Nb₂MoPt [P4/mmm]; r2SCAN+SOC; near-Fermi-level density of states (DOS, window half-width ≈ 0.2 eV): 0.859 states/eV per atom; ⟨vF⟩: 3.764 10⁵ m/s